single Mo adatom on the Co(0001) surface whose outermost layer is one-quarter Al by RPBE (remark: the added element's arrangement is assumed) => nearest Co neighbor distance at the minimum-energy binding site 2.23 angstrom, had at the global-minimum site (zero at the clean surface's outermost atom) 1.38 angstrom, Bader charge at the most stable site 0.30 e, unsigned Hirshfeld spin moment of the adatom in its ground-state adsorption site 0.55 μB